First-principles data

rhombohedral InSn2Sb (R3m) (start: HSE06) was studied in G₀W₀@HSE06 with spin-orbit coupling, where its G0W0 class margin equals 0.09 eV, its E_inv (G0W0, negative for inverted bands) equals -0.29 eV and its lasting inversion energy E_inv at the G_0W_0 level equals -0.09 eV. monoclinic Na4Mg4Pb3 (C2/m) (start: HSE06) was studied in G₀W₀@HSE06 with spin-orbit coupling, where its G0W0 class margin equals 0.43 eV, its E_inv (G0W0, negative for inverted bands) equals -0.66 eV and its lasting inversion energy E_inv at the G_0W_0 level equals -0.43 eV.